Relaxed structures from a DFT study of the aqueous cleavage of the Si-Si bond of SiH(OSiH3)2-SiH3 (a cluster model of silicon's native oxide) by F⁻ with NH4⁺; 3 further explicit waters, its parts already together

They can include metastable forms and fragments. Learned potentials proposed many of the starting structures.

The reactants' complex (1 F, 20 H, 1 N, 5 O and 4 Si atoms, singlet), relaxed in B3LYP-D4 in a continuum of water:
31
pbc="F F F"
Si -0.602 3.012 -0.995
O -1.411 1.605 -1.271
Si -2.027 0.23 -0.626
O -1.087 -1.037 -1.091
Si -0.985 -2.663 -1.315
Si -2.259 0.332 1.708
F 0.538 0.723 0.824
N 1.803 0.078 -1.381
O 2.785 -2.381 -0.346
O 1.37 2.551 2.479
O 1.248 -1.602 1.767
H -1.171 4.027 -1.915
H 0.838 2.853 -1.302
H -0.782 3.471 0.4
H -3.345 0.035 -1.288
H -2.208 -3.161 -1.992
H 0.2 -2.936 -2.158
H -0.837 -3.347 -0.008
H -1.512 -0.758 2.384
H -3.701 0.14 2.048
H -1.857 1.645 2.27
H 1.148 0.006 -2.165
H 1.287 0.401 -0.51
H 2.217 -0.859 -1.179
H 2.546 0.739 -1.624
H 2.441 -3.192 -0.749
H 2.214 -2.221 0.449
H 0.746 3.286 2.394
H 1.035 1.866 1.839
H 0.446 -2.126 1.909
H 0.924 -0.716 1.444

The products' complex (1 F, 20 H, 1 N, 5 O and 4 Si atoms, singlet), relaxed in B3LYP-D4 in a continuum of water:
31
pbc="F F F"
Si 1.616 -0.78 -2.373
O 1.877 0.474 -1.344
Si 0.876 1.54 -0.529
O -0.6 0.662 -1.056
Si -1.861 1.182 -1.961
Si 3.34 -1.46 1.238
F 2.259 2.43 0.034
N -1.106 -1.626 0.403
O 0.463 1.161 1.068
O -2.058 1.704 1.966
O -3.18 -0.765 2.097
H 0.781 -0.384 -3.534
H 0.978 -1.935 -1.694
H 2.943 -1.212 -2.876
H 0.407 2.775 -1.211
H -1.44 1.554 -3.338
H -2.529 2.364 -1.355
H -2.843 0.071 -2.046
H 1.903 -1.821 1.219
H 4.044 -2.333 2.212
H 3.922 -1.671 -0.109
H -0.881 -0.774 -0.171
H -0.286 -1.884 0.962
H -1.953 2.155 2.817
H -1.347 -2.409 -0.213
H -1.136 1.521 1.654
H 1.119 1.475 1.708
H -1.912 -1.408 1.036
H 3.501 -0.045 1.645
H -4.045 -0.734 1.66
H -2.852 0.172 2.093

An intermediate (1 F, 20 H, 1 N, 5 O and 4 Si atoms, singlet), relaxed in B3LYP-D4 in a continuum of water:
31
pbc="F F F"
Si 2.164 1.588 -0.275
O 0.886 1.1 0.653
Si -0.785 1.211 0.391
O -0.558 1.068 -1.406
Si -1.105 2.028 -2.617
Si -2.155 -0.703 0.459
F -1.043 1.366 2.163
N 0.524 -1.395 -2.134
O 1.492 -1.091 2.274
O 0.965 -2.813 0.235
O -0.491 -0.411 4.128
H 3.331 1.688 0.633
H 1.902 2.912 -0.889
H 2.48 0.607 -1.34
H -1.338 2.586 0.249
H -2.591 2.1 -2.629
H -0.582 3.415 -2.496
H -0.647 1.45 -3.906
H -1.974 -1.536 1.68
H -3.578 -0.247 0.465
H -2.011 -1.602 -0.719
H 0.114 -0.458 -1.898
H 1.385 -1.267 -2.675
H 0.739 -1.925 -1.251
H -0.146 -1.929 -2.695
H 1.329 -0.271 1.758
H 0.83 -1.031 2.999
H 1.153 -2.231 1.017
H 1.711 -3.43 0.192
H -0.766 0.249 3.452
H -1.235 -1.03 4.185

An intermediate (1 F, 20 H, 1 N, 5 O and 4 Si atoms, singlet), relaxed in B3LYP-D4 in a continuum of water:
31
pbc="F F F"
Si -2.153 0.219 0.428
O -0.802 -0.694 0.132
Si 0.431 -1.497 0.805
O 0.139 -1.89 2.342
Si 0.082 -1.561 3.959
Si 1.047 2.128 1.783
F 0.516 -2.897 -0.002
N -0.712 -1.261 -2.96
O 1.965 -0.645 -2.434
O -1.128 1.501 -2.851
O 1.242 1.84 -1.508
H -2.641 -0.049 1.8
H -3.177 -0.188 -0.562
H -1.84 1.654 0.266
H 1.718 -0.833 0.621
H -1.089 -0.707 4.258
H 1.33 -0.889 4.384
H -0.053 -2.86 4.659
H 0.178 1.011 2.363
H 2.22 1.941 2.745
H 0.372 3.272 2.539
H 0.312 -1.225 -2.745
H -0.863 -1.658 -3.893
H -1.201 -1.832 -2.265
H -1.062 -0.274 -2.928
H 1.798 0.248 -2.043
H 2.55 -1.097 -1.809
H -1.857 1.977 -2.427
H -0.321 1.72 -2.323
H 1.207 1.973 -0.5
H 1.791 2.571 -1.834
